formula	symmetry	functional	spectral position of the reflectivity minimum [nm]	R at the reflectance dip [%]
SrIrGe	P2₁3	r²SCAN	460	47
NaRe₂O₂F₆	C2/m	r²SCAN	630	34
CaAl₂	P6₃/mmc	r²SCAN	440	57
Co₂TiIn	P4/mmm	r²SCAN	520	46